Calculated properties

formula; symmetry; system; functional; remark; result
alpha-quartz SiO2; P3_221, no. 154; P_Si-Sn_Si, charge 0, spin 1/2, about C1 symmetry, nucleus: O with 1 P at 1.49 Å and 1 Sn at 2.17 Å, 2.17 Å from the atom with the most spin; DFT-HSE06; -; "¹⁷O A-tensor eigenvalue of smallest magnitude -128 MHz; intermediate-magnitude principal value of the ¹⁷O hyperfine tensor -128 MHz; ¹⁷O A-tensor eigenvalue of largest magnitude -185 MHz; core contribution to the ¹⁷O Fermi contact term 13.9 MHz"
breakdown of Zn(C2H5)2* into Zn(C2H5)* and C2H5* on an Mo(110) surface carrying a preadsorbed F layer of 10.7 atoms per nm²; -; 1.12 nm² cell; RPBE//rev-vdW-DF2; "the layer has a lower arrangement that the search missed; the layer rearranges into a higher form than its reference, and a lower one may exist; any barrier to entering the layer is left out; no saddle, as the path falls straight to the products"; highest energy on the proposed pathway, relative to the vapour-phase reactant 0.31 eV
4H-SiC; P63mc; O on C's site next to Ti on Si's site, 4H polytype, charge -1, spin 1/2, on the hexagonal site of C and the quasi-cubic site of Si, about Cs symmetry, nucleus: O with 2 Si at 1.68 Å and 1 Ti at 2.04 Å, part of the defect, 2.04 Å from the atom with the most spin; DFT-HSE06; -; "¹⁷O A-tensor eigenvalue of smallest magnitude 9.29 MHz; intermediate-magnitude principal value of the ¹⁷O hyperfine tensor 9.76 MHz; ¹⁷O A-tensor eigenvalue of largest magnitude 11.5 MHz; core contribution to the ¹⁷O Fermi contact term -0.87 MHz"
hydroxylated monoclinic (-111) HfO2 with surface densities of 2.3 × 10¹⁴ cm⁻² terminal OH, 2.3 × 10¹⁴ cm⁻² bridging OH and 2.3 × 10¹⁴ cm⁻² H2O; -; "O atom (bonded to Ru; one of 2 alike) of intact adsorbed RuO4, coverage 0.76 per nm²"; r2SCAN ΔSCF on r2SCAN+rVV10 geometries; "its lab check passed, but had no case like this; a bond of the surface opens"; initial-state contribution to the substrate-referenced oxygen 1s binding-energy shift 2.55 eV
HfO2:Gd (Pca2₁, 12.5% cation-site substitution, 3.12% of O sites vacant for charge balance); -; clamped to the polar phase's (111) plane at +2% biaxial strain, in its own lowest orientation, one quasi-random Hf28Gd4O62 cell; HSE06 on r2SCAN+rVV10 geometries; not checked against measurements; energy above the polar Pca2_1 film 0.0 meV per formula unit
gas-phase protonolysis TS for TiI4 + CH3SH → Ti(CH3S)I3 + HI; -; singlet path; ωB97X-D3(BJ); -; "interatomic distance R(Ti-I) of the cleaving bond 3.15 Å; Mayer bond order for the Ti-I bond being cleaved 0.40; interatomic distance R(H-S) of the cleaving bond 1.87 Å; Mayer bond order for the H-S bond being cleaved 0.23; Ti-S distance (forming bond) 2.32 Å; MBO(Ti···S) for the bond being formed 1.01"
diamond cubic Si; Fd-3m; Se on Si's site next to interstitial Ni, charge +1, spin 1/2, about Cs symmetry, nucleus: Si with 4 Si at 2.35 to 2.36 Å, 5.8 Å from the atom with the most spin, mean of 2 alike; DFT-HSE06; probably depends on the cell's size; "Voronoi spin population of the atom 0.007 electrons; net s-electron spin within the atom's projector augmented-wave sphere 0.002 electrons; net p-electron spin within the atom's projector augmented-wave sphere 0.001 electrons"
adsorbed RhF6 on RhAl(110) (mixed Al/Rh termination, C2H5 precoverage 4.0 nm⁻²); -; 1.01 nm² cell; RPBE//rev-vdW-DF2; "the same calculation in rev-vdW-DF2 missed its lab check on clean surfaces; the layer rearranges into a higher form than its reference, and a lower one may exist; an adsorbed state may be short-lived; it may split as it lands"; adsorption energy ΔE_ads (exothermic negative) -4.68 eV
amorphous In-Ga-Zn oxide (In:Ga:Zn = 3:1:2); -; "O atom (bonded to 3 In and 1 Zn; 3.37 Å from the defect) at an O vacancy (charge 0; the missing O was bonded to 1 In and 2 Zn; nearest metals Zn at 1.7 Å, Zn at 1.8 Å, In at 1.8 Å, In at 3.2 Å and Ga at 3.5 Å)"; HSE06 on r2SCAN geometries; "such values missed their lab check; a learned potential made the glass"; ¹⁷O quadrupole coupling constant (C_Q) 2.09 MHz
monoclinic ZrO2; P21/c; C on O's site next to Sr on Zr's site, charge -1, spin 1/2, on the O site with 3 Zr at a mean 2.09 Å, about C1 symmetry, nucleus: Sr with 6 O at 2.29 to 2.50 Å, part of the defect, 2.9 Å from the atom with the most spin; DFT-HSE06; the isotropic part lacks core polarization; "a_iso(⁸⁷Sr) 1.65 MHz; b(⁸⁷Sr) (hyperfine convention A∥ = a + 2b) -0.24 MHz"
amorphous oxide of In and Zn in the atomic ratio 1:5; -; "O atom (bonded to 4 Zn; 3.39 Å from the defect) at an O vacancy holding one H (charge +1; as H on metal; the missing O was bonded to 4 Zn; nearest metals Zn at 1.9 Å, Zn at 1.9 Å, Zn at 2.1 Å, Zn at 2.6 Å and Zn at 3.2 Å)"; DFT-r2SCAN; "such values missed their lab check; a learned potential made the glass"; "¹⁷O quadrupole coupling constant (C_Q) -2.34 MHz; asymmetry parameter η of the electric field gradient tensor 0.79"
magnesium at the Σ3 (111)[1-10] symmetric tilt grain boundary in fcc rhodium; -; one solute atom per 0.75 nm²; DFT-r2SCAN; "only its sign was checked against measurements; the host has moments that may be an artifact"; "Rice-Wang embrittlement energy per solute atom, signed negative for embrittlers and positive for cohesion enhancers, solute at its lowest-energy site on either fracture surface -0.55 eV; ΔW_sep (solute at its lowest-energy fracture-surface site) -0.12 J m⁻²"
Pca2₁ ZrO2 with Ga on 3.12% and V on 3.12% of the cation sites; -; stress-free, one quasi-random Zr30GaVO64 cell, uniform polarization reversal through the tetragonal structure; r2SCAN+rVV10; -; "average volume per cation in the transition-state structure 33.95 Å³; computed energy gap (at the transition state) 2.54 eV"
gaseous (dimethylamino)silane (SiH3(NMe2)); -; N atom (bonded to 2 C and Si), isolated molecule; all-electron r2SCAN ΔSCF on r2SCAN+rVV10 geometries; -; N 1s BE shift from N with 3 bonded H neighbors in NH3 vapor -1.19 eV
amorphous InGaZnO4 of low density (5.53 g/cm³); -; "Zn atom (bonded to 4 O; 1.51 Å from the defect) at an O vacancy (charge +2; the missing O was bonded to 1 In, 1 Ga and 2 Zn; nearest metals Zn at 1.5 Å, Ga at 2.3 Å, In at 2.4 Å, Ga at 3.2 Å and Zn at 3.3 Å)"; DFT-r2SCAN; "not checked against measurements; a learned potential made the glass; without the cell's charged background, about 0.2 eV higher per unit of positive charge; with the core hole its sign may differ"; "Zn 1s binding energy shift in the initial-state approximation, relative to the Zn mean in the pristine film 0.60 eV; Zn 1s BE shift (initial state only, same atom, defective minus pristine) 0.39 eV"
sinoite (Si2N2O); -; P_Si center, net spin 0 μB at charge +1 and 1 μB at charge 0; DFT-HSE06; "one charge is never the lowest (negative U); such energies were too low in their lab check"; "vertical photoionisation energy for electron release from charge state 0 4.05 eV; vertical luminescence energy for valence-band hole capture, initial defect charge 0 2.55 eV"